DFT results

Q: What does DD-r2SCAN give for the vacancy–H complex (Va(Si)–Hᵢ) in Si (net spin 0 μB at charge +1 and 1 μB at charge 0)?
A: The ΔQ (+1/0) is 3.66 amu^½ Å and the largest shift in atomic position between the relaxed +1 and 0 charge states is 0.35 Å.

Q: What does PBEsol on rescaled r2SCAN geometries give for a freestanding (100) thin film (t = 0.64 nm) of TiN in Fm3̄m, No. 225 (3 atomic layers, with 5.6 O atoms/nm² adsorbed in an ordered layer on the top face) (remark: this method missed its lab check on elements' work functions; partly reconstructed from the ideal cut)?
A: The work function Φ averaged over both faces is 4.95 eV.

Q: What does RPBE give for a 4-atom Sn nanocluster on Ru(0001) with O occupying 25% of the hcp hollows in a (2×2) superstructure (lowest form found, unreacted with the surface) (remark: the same calculation in r2SCAN+rVV10 missed its lab check)?
A: The per-atom dissociation energy of the supported cluster into isolated adatoms is -0.09 eV, the E_detach (one atom to an isolated adatom) is -0.38 eV, the binding energy per atom relative to free atoms (positive = bound) is 3.37 eV and the energy cost of dividing into two surface-bound clusters with 2 and 2 atoms is 0.05 eV.

Q: What does ωB97M-V//r2SCAN+rVV10 give for the reaction Hf* + 4 Cl* + 2 Hdmae(g) → Hf vacancy + HfCl2(dmae)2(g) + 2 HCl(g) (dmae = 2-dimethylaminoethoxide) at a top Hf atom (originally bonded to 4 O and 3 Cl) on Cl-covered monoclinic HfO₂(1̄11), 9.2 Cl atoms/nm² (1.31 nm² cell) (remark: r2SCAN+rVV10 missed its lab check on which materials etch; includes the strain of a crowded layer; may include a rearrangement of the surface)?
A: The overall reaction energy, normalized per atom removed is 0.82 eV.

Q: What does transition-state theory on r2SCAN+rVV10 give for the reaction B-O + H2O → B-OH + H-O of one molecule with one B-O bond in Si₂₈B₆P₄O₇₅ glass (a borophosphosilicate with Si, B and P in the atomic proportions 14:3:2) (at one 1.36 Å bond picked for a low transition state, with the attacked B bonded to 3 O, and the leaving O to 1 B and 1 Si at an angle of 160° to the bond) (remark: not checked against measurements; the glass is a bond-switching model; no tunnelling or back reaction)?
A: The log10 of the attempt frequency in s⁻¹ at 25 °C, including the zero-point energy factor is 14.5, the log10 of the first-order rate constant in s⁻¹ at 400 °C for a molecule adjacent to the bond is 7.5, the log10 of the rate in s⁻¹, normalized per bond, at the equilibrium gas loading for 1 bar and 400 °C is 2.7, the log10 of the attempt frequency in s⁻¹ at 400 °C, including the zero-point energy factor is 13.6, the log10 of the first-order rate constant in s⁻¹ at 900 °C for a molecule adjacent to the bond is 9.8 and the log10 of the rate in s⁻¹, normalized per bond, at the equilibrium gas loading for 1 bar and 900 °C is 3.5.

Task: estimate the r²SCAN result for a peroxide-type STH defect (q = +2) in a-InGaZnO₄ (low density, 5.53 g cm⁻³) (on atoms within a few Å of an O site at the top of the valence band, originally bonded to Ga at 1.84 Å, Zn at 1.87 Å, Zn at 1.91 Å) (remark: a learned potential made the glass; not checked against measurements, and a related check on crystals missed; a single hole may be bound too weakly; one site in one model; the holes would rather be in the valence band).
Answer: effective electron correlation energy (U) -0.01 eV

Task: estimate the r2SCAN+rVV10//rev-vdW-DF2 result for H loss from cyclo[CCCH₂CHCHCHCHCH]* to the surface, giving cyclo[CCCH₂CCHCHCHCH]* + H*, on Al/Ir-terminated IrAl(110) (remark: not checked against measurements).
Answer: reaction energy at infinite separation of the adsorbed species 0.68 eV

Task: estimate the PBEsol result for Hf_Cu at the 60° 1/2⟨110⟩ dislocation in Cu in Fm3̄m, No. 225 (Burgers vector 1/2⟨110⟩, line along ⟨110⟩, glide plane (111), one defect per 7.6 Å of line).
Answer: distance between Hf and its closest neighboring atom at the core 2.57 Å, q_Löwdin(Hf) at the dislocation core -0.62 e, distance from the dislocation core center to the most stable site 3.5 Å and excess Voronoi volume of the lowest-energy site, evaluated in the undecorated dislocation core 5.9 %

Q: What does r²SCAN give for an O atom (neighbours Zn at 1.96 Å (which has 4 O), Zn at 2.04 Å (5 O), In at 2.07 Å (5 O), Zn at 2.08 Å (4 O); 2.49 Å from the defect) at interstitial H (charge -1; as H on metal; nearest metals Ga at 1.5 Å, Ga at 2.3 Å, Zn at 2.5 Å, Zn at 3.0 Å and Ga at 3.1 Å) in amorphous In-Ga-Zn-O (In:Ga:Zn = 1:1:4) (remark: such values missed their lab check; a learned potential made the glass; usually not the lowest form at this charge)?
A: The ¹⁷O quadrupole coupling C_Q (eQV_zz/h) is 3.86 MHz and the asymmetry parameter of the nuclear quadrupole interaction is 0.56.

Task: estimate the RPBE//r2SCAN+rVV10 result for the etch step (*O)2SiF2 + COF2(g) → (*O)SiF3 + *OCOF (COF2 breaking the Si-O back bond) on α-quartz SiO2(0001) with 9.7 F per nm² (1.44 nm² cell) (remark: r2SCAN+rVV10 missed its lab check on barriers).
Answer: E_act (adsorbed reactants → TS) 2.94 eV, barrier height relative to the separated reactants 3.05 eV, reverse activation energy 1.57 eV and overall activation energy (maximum energy increase from any state to any subsequent state) 3.05 eV

Q: What does harmonic transition-state theory on RPBE//rev-vdW-DF2 give for the dissociation step *MoO₂(CH₃)Cl → *MoO₂Cl + *CH₃ on the (321) facet of Mo (remark: the barrier may be too low, as DFT didn't follow the whole path)?
A: The log10 k_fwd (s⁻¹) at 200 °C is 10.1, the log10 k_fwd (s⁻¹) at 300 °C is 10.6, the log10 k_fwd (s⁻¹) at 400 °C is 10.9 and the log10 of the reverse rate coefficient in s⁻¹ per surface site at 300 °C, for unit coverages of the reacting species is 3.4.

Task: estimate the rev-vdW-DF2 result for (CH3)3CNH2 adsorbed on Ir(111) precovered with 11.6 F per nm² (1.03 nm² cell).
Answer: minimum adsorbate–surface H–Ir distance 1.94 Å, minimum adsorbate–surface N–Ir distance 2.13 Å, largest C-C bond length inside the adsorbate 1.54 Å, C–H bond length in the adsorbate 1.15 Å and C–N bond length in the adsorbate 1.52 Å

Task: estimate the PW6B95-D3(BJ)//ωB97X-D3(BJ) result for the gas-phase protolysis Mo(CH2CHCH2)Cp(CO)2 + HI → MoCpI(CO)2 + CH3CHCH2 (remark: the same calculation in ωB97M-V missed its lab check on activation energies; DFT didn't confirm the whole path; part of the path wasn't followed, so the barrier may be higher).
Answer: singlet TS enthalpy at 298 K with respect to the isolated reactants 50.3 kJ/mol

Q: What does HSE06 on r2SCAN geometries give for an O atom (bonded to 1 In and 3 Zn; to 4 Zn without the defect; 3.84 Å from the defect) at interstitial H (charge +1; as a hydroxyl; nearest metals Zn at 2.5 Å, Zn at 2.5 Å, In at 2.7 Å, Ga at 2.9 Å and Zn at 3.0 Å) in amorphous In-Ga-Zn-O (In:Ga:Zn = 1:3:6) (remark: such values missed their lab check; a learned potential made the glass; the structure isn't a minimum in HSE06)?
A: The ¹⁷O quadrupole coupling C_Q (eQV_zz/h) is 2.33 MHz.

Task: estimate the transition-state theory on ωB97M-V//PBE0-D3(BJ) result for the gas-phase reaction AlHMe2 + NH3 → AlHMe(NH2) + CH4 (remark: not checked against measurements; the barrier from the reactants' complex may be much higher).
Answer: log10(k_obs/s⁻¹) under pseudo-first-order conditions, 100 Pa co-reactant, 200 °C 0.1, log10(k_obs/s⁻¹) under pseudo-first-order conditions, 100 Pa co-reactant, 300 °C 0.6 and log10(k_obs/s⁻¹) under pseudo-first-order conditions, 100 Pa co-reactant, 400 °C 1.0

Task: estimate the HSE06 on r2SCAN geometries result for a single interstitial Al atom in a-TeO₂ (mean over cells' lowest sites) (remark: not checked against measurements; a learned potential made the glass; a charge between them is left out, as it didn't stay on the guest).
Answer: charge-state transition level (3+/+) referenced to the VBM 2.31 eV